Calculated properties

Task: estimate the DD-PBE0 on HSE06 geometries result for interstitial Mn in diamond cubic Si in Fd-3m (charge +1, spin 2, about C3v symmetry, nucleus: Si with 4 Si at 2.35 to 2.36 Å, 4.53 Å from the atom with the most spin, mean of 6 alike) (remark: the isotropic part lacks core polarization).
Answer: isotropic part of the ²⁹Si hyperfine tensor -2.49 MHz and axial spin-dipolar term b of the ²⁹Si A-tensor (A∥ = a_iso + 2b) -0.29 MHz

Q: What does r2SCAN on HSE06 geometries give for a Zr dopant on a Si site neighboring an O interstitial (Zr_Si–O_i) in quartz (silicon(IV) oxide) in P3221, trigonal (charge +2, spin 1, about C1 symmetry, nucleus: Si with 4 O at 1.56 to 1.91 Å, 2.76 Å from the atom with the most spin) (remark: the isotropic part lacks core polarization)?
A: The isotropic part of the ²⁹Si hyperfine tensor is -12.1 MHz and the axial spin-dipolar term b of the ²⁹Si A-tensor (A∥ = a_iso + 2b) is -2.67 MHz.

Q: What does HSE give for a B dopant on a Si site neighboring a C dopant on a N site (B_Si–C_N) in β-trisilicon tetranitride (charge +1, spin 1/2, on the N site with 3 Si at a mean 1.73 Å, about C1 symmetry, nucleus: Si with 4 N at 1.70 to 1.90 Å, 2.71 Å from the atom with the most spin) (remark: the isotropic part lacks core polarization)?
A: The isotropic part of the ²⁹Si hyperfine tensor is -10.8 MHz and the axial spin-dipolar term b of the ²⁹Si A-tensor (A∥ = a_iso + 2b) is -0.67 MHz.

Task: estimate the r2SCAN on HSE06 geometries result for a Si-on-C antisite neighboring a H interstitial defect (Si_C–H_i) in 4H-carborundum (4H polytype, charge 0, spin 1/2, on the hexagonal site of C, about Cs symmetry, nucleus: Si with 3 C at 1.85 to 1.88 Å and 1 Si at 2.19 Å, 3.81 Å from the atom with the most spin) (remark: this charge is never the stable one; the isotropic part lacks core polarization).
Answer: isotropic part of the ²⁹Si hyperfine tensor -146 MHz and axial spin-dipolar term b of the ²⁹Si A-tensor (A∥ = a_iso + 2b) -22.8 MHz

Task: estimate the DD-PBE0 on HSE06 geometries result for a Si interstitial (Si_i) in zinc-blende Si0.5Ge0.5 (an ordered alloy, charge +1, spin 1/2, about C1 symmetry, nucleus: Si with 4 Si at 2.34 to 2.41 Å and 1 Ge at 2.74 Å, part of the defect, 2.41 Å from the atom with the most spin) (remark: this charge is never the stable one; sensitive to the k-mesh; the isotropic part lacks core polarization).
Answer: isotropic part of the ²⁹Si hyperfine tensor 2.20 MHz and axial spin-dipolar term b of the ²⁹Si A-tensor (A∥ = a_iso + 2b) 1.43 MHz

Task: estimate the DD-PBE0 on HSE06 geometries result for a C dopant on a N site neighboring a vacancy on the O sublattice (C_N–V_O) in sinoite (disilicon dinitride oxide) (charge +2, spin 1/2, about C1 symmetry, nucleus: Si with 1 O at 1.62 Å, 2 N at 1.72 Å and 1 C at 1.81 Å, 1.81 Å from the atom with the most spin) (remark: the isotropic part lacks core polarization).
Answer: isotropic part of the ²⁹Si hyperfine tensor 36.9 MHz and axial spin-dipolar term b of the ²⁹Si A-tensor (A∥ = a_iso + 2b) -1.04 MHz